Crystal  Case  Method  O-Al distance at the transition state (a bond that the reaction breaks, longest of 3) [Å]  Lower bound on the transition state's imaginary frequency [cm-1]
chlorinated α-Al2O3(0001) (terminal Cl: 5.1 nm⁻², bridging OH: 5.1 nm⁻²)  etch step *AlCl + *OH + HF(g) + HF(g) → *AlCl-F + HF(g) + H2O(g) (HF turning OH into H2O, with a second HF as the proton's relay), simulation cell of 1.37 nm²  r2SCAN+rVV10  2.68  331